* the reaction cyclo[CCHCHCHCH]* → CHCHCHCHC* on N/Ti-terminated TiN(100): RPBE//rev-vdW-DF2 barrier height from the adsorbed reactant to the transition state 2.00 eV
* amorphous Al2O3 with 7.2 F per nm², surface F atom (bonded to Al; accepting an H bond from O; 0.4 Å above the adsorbate-free surface's top heavy atom) beside intact adsorbed H2O, coverage 0.90 per nm²: r2SCAN+rVV10 (remark: one small patch, and a learned potential made the glass; the surface is metastable, as it has a lower form; a bond of the surface opens) d(F–Al) 1.69 Å, accepted H-bond length (H···acceptor, O donor) 1.94 Å
* 4H-SiC [P63mc], N on C's site next to interstitial O, 4H polytype, charge -1, Cs symmetry, atom: the defect's O, with 3 Si as neighbours: r²SCAN (remark: further local modes may be missing) on-site force constant along the stiffest axis (all other atoms fixed) 44.6 eV/Å², intermediate principal value of the onsite force-constant tensor Φ_ii (all other atoms clamped) 29.5 eV/Å², on-site force constant along the softest direction (all other atoms fixed) 12.6 eV/Å²
* 2H-MoS2 (P63/mmc) with V on 12.5% of the Mo sites (2.3×10²¹ cm⁻³), bulk layered crystal, periodic array of neutral dopants, at the undoped r2SCAN+rVV10 lattice, no spin-orbit coupling: TASK on r2SCAN+rVV10 geometries (remark: the same calculation in HSE06 missed its lab check) rigid-band optical mass of the undoped host at the same hole density 0.937 m_0, unscreened plasma energy E_p for an equal density of holes in the frozen band structure of the undoped crystal 1.84 eV
* reaction VCl2(g) → VCl(g) + Cl(g): r2SCAN-D4//ωB97X-D3(BJ) (remark: not checked against measurements) bond dissociation energy (BDE) at 0 K 4.75 eV
* amorphous hydrogenated silicon carbonitride (a-SiCN:H) containing 39 at.% hydrogen (Si36N22C28H54 model), reaction Si-N + CH3OH → Si-OCH3 + H-N of one molecule with one Si-N bond, one typical 1.77 Å Si–N bond, bonded neighbours: 1 N and 3 C for the target Si, 3 Si for the outgoing N, whose back-bonds lie at 113° and 119° to the bond: PBE0-D3(BJ) on r2SCAN+rVV10 geometries (remark: not checked against measurements; the glass is a bond-switching model) energy of the pre-reaction complex relative to the gas-phase molecule and the bare glass -0.40 eV
* amorphous In-Ga-Zn-O (In:Ga:Zn = 1:3:2), O atom (bonded to 1 In, 1 Ga and 2 Zn; 2.74 Å from the defect) at interstitial H (charge -1; as a hydroxyl; nearest metals Ga at 2.4 Å, Ga at 2.4 Å, In at 2.6 Å, In at 2.6 Å and Ga at 3.0 Å): LAK on r2SCAN geometries (remark: such values missed their lab check; a learned potential made the glass; it may ionize in a larger cell; metals trap two of the electrons, and in HSE06 such forms are almost never as stable as charge +1) C_Q (e²qQ/h) of ¹⁷O -2.99 MHz
* trigonal La2O3 [P-3m1], A-type structure, in shear on (0001) along [-12-10], other stresses relaxed: r²SCAN (remark: not checked against measurements; another distortion may set in much earlier; the structure may change to another form before the highest stress; the functionals may not fail in the same way; the indices depend on the axes' setting, which may be turned 180° about c from the usual one) engineering shear strain γ at the ideal shear strength 45.5 %
* tetragonal Ga3Ta [I4/mmm], geometry optimized at the r²SCAN level: PBEsol mean Fermi velocity v_F 5.28 ×10⁵ m/s
* wz-AlN:Zn,W with 12.5% Zn and 4.17% W as percentages of all cation sites, unstressed, disorder represented by a single Al40Zn6W2N48 quasirandom cell: LDA (remark: the same calculation in r2SCAN+rVV10 missed its lab check) basal-plane high-frequency permittivity ε_∞,11, 3 ∥ c 5.13, high-frequency relative permittivity ε_∞ along c 5.62
* hydrolysis of the Si–H bond of SiF3-H in water, extra explicit H2O: 3, medium: pure water, mechanism: associative: ωB97M-V/SMD//B3LYP-D4 (remark: this method missed its lab check; no saddle was found, so a constrained structure stands in for it) electronic energy of the first transition state (Si-O bond formation) relative to the separated reactants -14.3 kJ mol⁻¹
* amorphous In-Ga-Zn-O (In:Ga:Zn = 3:1:1), In atom (bonded to 6 O; 3.37 Å from the defect) at an O vacancy (charge +2; the missing O was bonded to 1 In and 2 Ga; nearest metals Ga at 2.0 Å, In at 2.1 Å, Ga at 2.3 Å, Zn at 2.7 Å and In at 3.4 Å): LAK on r2SCAN geometries (remark: such values missed their lab check, which had only other elements; a learned potential made the glass; the sign means little, as η is near 1) indium-115 quadrupolar coupling C_Q -143 MHz
* entrance-channel complex of the gas-phase Si(OCH3)3(CH2CH2CH3) + Si(CH3)(OSiH3)3 → Si(CH3)(OCH3)2(CH2CH2CH3) + Si(OCH3)(OSiH3)3 reaction, singlet; second reactant: a molecular model of a methyl; surface modeled: a low-k organosilicate: r2SCAN-D4//ωB97X-D3(BJ) (remark: not checked against measurements) H − H(separated reactants) at 298 K -27.9 kJ mol⁻¹
* 2H-MoS2 [P63/mmc], Cl on S's site next to interstitial H, 2H polytype, at the measured lattice, charge 0, Cs symmetry, local vibrational mode: the 4th highest of 5, mostly of atoms other than the defect's H, in a phonon gap: r²SCAN (remark: its lab check passed, but had no case like this) ω_harm 268 cm-1, harmonic wavenumber (³⁷Cl in place of ³⁵Cl at a Cl 1.86 Å from the defect's H) 264 cm-1
* the aqueous cleavage of the Si-N bond of Si(OH)3-N(SiH3)2 (a cluster model of silicon nitride) by water (helped by NH3), 3 further explicit waters, etchant at 1 mol/L, associative path: ωB97M-V/SMD//B3LYP-D4 (remark: this method missed its lab check; ωB97M-V's Si-N barriers are far below those from measured etch rates) ΔG‡ component at 25 °C from the electronic energy in vacuum 8.9 kJ mol⁻¹, continuum solvation correction ΔΔG_solv to the free-energy barrier at 25 °C -2.2 kJ mol⁻¹, zero-point component ΔE_ZPE of the Gibbs activation energy at 25 °C 8.0 kJ mol⁻¹, thermal enthalpy term in the activation free energy at 25 °C -4.9 kJ mol⁻¹, −TΔ‡S (25 °C) 65.3 kJ mol⁻¹
* gaseous SbI3, name: antimony triiodide: binary-encounter-Bethe (BEB) theory on Hartree-Fock orbitals with an ωB97M-V threshold (remark: not checked against measurements) total electron-impact ionization cross section at 70 eV 19.4 Å², total electron-impact ionization cross section at 100 eV 17.5 Å², total electron-impact ionization cross section at 200 eV 12.6 Å², total electron-impact ionization cross section at 500 eV 6.81 Å², total electron-impact ionization cross section at 1000 eV 3.99 Å²
* a 5-atom Ta cluster on α-cristobalite SiO2(101) with 4.9 single silanols per nm², unreacted with the surface: r2SCAN+rVV10 (remark: this method missed its lab check; may include a change of the surface itself; rests on an intact structure that is metastable against reacting with the surface; the program warned about an electronic state; the flat form may be barely stable, or a saddle; the flat form isn't level) energy of the heaped or upright form less the flat-lying form -3.04 eV
* the reaction CH3CH2CH2* → CH3CH2CH* + H* on Al-terminated θ-CuAl2(001): harmonic transition-state theory on r2SCAN+rVV10//rev-vdW-DF2 (remark: the same calculation in rev-vdW-DF2 missed its lab check on barriers) 200 °C forward rate constant, log10(k/s⁻¹) -0.5, 300 °C forward rate constant, log10(k/s⁻¹) 1.8, 400 °C forward rate constant, log10(k/s⁻¹) 3.4, log10 k_b (s⁻¹ per site, unit coverages) at 300 °C 0.4
* cubic ZnTe [F-43m], Shockley partial with its Burgers vector at 90° to the dislocation line, dislocation with b = 1/6⟨112⟩ lying along ⟨110⟩ in the (111) slip plane, lowest-lying core structure located, periodic dipole model, 20 Å between cores: HSE06 on r2SCAN geometries (remark: this method missed its lab check; the cell has little or no gap, so it may not be converged; bands overlap or are partly filled) energy of the highest occupied state above the bulk valence band maximum, taken over both cores, for a bulk band gap of 2.24 eV 0.83 eV, lowest unoccupied level relative to the bulk VBM (over both cores, bulk band gap 2.24 eV) 0.83 eV
* V_O–N complex near the a-SiO2/a-InGaZnO4 interface, 1.2 Å deep in a-InGaZnO4, measured from interface 2: HSE06 (remark: one site in one model) total spin moment in charge state -1 0.00 μB, nearest-neighbor distance of the N atom, to Zn, charge state -1 2.026 Å, atomic charge of N in the intrinsic atomic orbital basis, charge state -1 -1.10 e
* beta-Si3N4, Au in an interstitial position, lowest-energy structure taken separately for each charge: HSE06 (remark: not checked against measurements) minimum eigenvalue of the elastic dipole tensor P(q = -1), electron chemical potential at the VBM (positive for a defect that expands the host) 7.0 eV, intermediate principal component of the defect elastic dipole in charge state -1, Fermi energy at the valence-band maximum, positive for a defect that expands the host 8.8 eV, highest principal component of the elastic dipole tensor, P_max (charge state -1, Fermi level at the valence band maximum, positive for expansion of the host) 8.8 eV
* fcc Cu Σ3(112)[1-10] symmetrical tilt grain boundary with Mg solute, one solute per 0.63 nm² of GB, occupying the most loosely packed Cu site: r²SCAN (remark: this method missed its lab check) impurity segregation energy with respect to the substitutional position in bulk Cu (negative = attractive) -0.27 eV
* wurtzite AlN containing 16.7 at.% gadolinium relative to total cations, (0001) film, 0% biaxial strain, Al40Gd8N48 SQS cell, homogeneous polarization switching via the h-BN-like structure: LDA switched charge density along c divided by two (P_s) 122.0 μC/cm2
* gas-phase reaction PH2I → PH2 + I: PBE0-D3(BJ) DH_298 (bond dissociation enthalpy) 212.2 kJ mol⁻¹, reaction entropy ΔS_r (298 K, 1 bar) 118 J/(mol K)
* the gas-phase dissociative electron attachment e⁻ + AlMe → Al⁻ + CH3: B2GP-PLYP-D3(BJ)//ωB97X-D3(BJ) (remark: not checked against measurements) E_th (thermochemical, 0 K) 2.66 eV
* product complex of the gas-phase protolysis RuCp2 + HCl → RuCpCl + CpH, in the singlet electronic state: r2SCAN-D4//ωB97X-D3(BJ) (remark: not checked against measurements) H − H(separated reactants) at 298 K 31.5 kJ mol⁻¹
* substrate-free Hf0.5Zr0.5O2 film with a thickness of 6 cation layers, cut parallel to the (001) plane of the polar Pca21 crystal, c is the polar axis, cation planes alternate between Hf and Zr, top and bottom surfaces each gain 1 HF per cell (26 Å²), face names follow the as-cut polarization: one-shot HSE06 on r2SCAN+rVV10 orbitals and geometries (remark: not checked against measurements; the film left that phase as it relaxed, and what it became depends on the search; rough, as the bare film leaves this phase) ΔE_ads per HF vs. the bare slab (exothermic if negative) -1.759 eV
* gas-phase dissociative electron attachment e⁻ + IrCp(CO)(SMe2) → IrCp(CO)⁻ + Me2S: B2GP-PLYP-D3(BJ)//ωB97X-D3(BJ) (remark: not checked against measurements) E_th (thermochemical, 0 K) 0.68 eV
* amorphous InGaZnO4 of low density (5.53 g/cm³), O atom (bonded to 1 Ga and 2 Zn; 3.32 Å from the defect) at interstitial H (charge +1; as a hydroxyl; nearest metals Zn at 2.3 Å, Ga at 2.5 Å, In at 2.6 Å, Zn at 2.8 Å and In at 2.9 Å): r²SCAN (remark: not checked against measurements; a learned potential made the glass; without the cell's charged background, about 0.2 eV higher per unit of positive charge; with the core hole its sign may differ) ΔE_B(O 1s, initial state) with respect to the pristine-film O average -0.39 eV, defect-induced initial-state shift in the O 1s binding energy of the same atom 0.13 eV
* Si–C bond cleavage in the SiC or SiCO cluster model Si(OH)F2-CH2SiH3 by OH⁻ in aqueous solution, microsolvated by 3 extra waters, 1 mol/L etchant, associative route: LC-ωPBE-D3(BJ)/SMD//B3LYP-D4 (remark: this method missed its lab check) Δ‡G at 25 °C (greatest increase from the reactants or any preceding local minimum) 137.0 kJ mol⁻¹, log10(k_Eyring/s⁻¹) per bond at 25 °C with 1 mol/L etchant -11.2
* thermal ALD of RhAl on Al/Rh-terminated RhAl(110) from RhF6, then Al(CH3)3, then H2, doses: 10 Pa for 2 s then 100 Pa for 10 s then 100 Pa for 10 s, with 5 s purges: a mean-field microkinetic model on optB88-vdW//rev-vdW-DF2 (worse than guessing on published processes) (remark: this model missed its lab check; saturation is unsure, as dense layers rebuild the surface; self-limited growth, off the film's composition, with solid AlF3 favoured) net Al growth per cycle at 300 °C 0.011 atoms/nm², net Rh growth per cycle at 300 °C 1.9 atoms/nm²
* SiMe3(OMe) adsorbed on fluorinated monoclinic HfO2(-111), with 18.3 F per nm², non-dissociative adsorption, θ = 0.76 nm⁻²: RPA+rSE@PBEsol//r2SCAN+rVV10 (remark: not checked against measurements; the surface is metastable, as it has a lower form; a bond of the surface opens) binding energy to the surface (negative if bound) -1.16 eV